DFT results

| Formula | Method | Remark | Thermochemical threshold at 0 K [eV] |
|---|---|---|---|
| gas-phase dissociative electron attachment e⁻ + ZnH(NHtBu) → Zn(NHtBu)⁻ + H | ωB97M-V//ωB97X-D3(BJ) | not checked against measurements | 2.23 |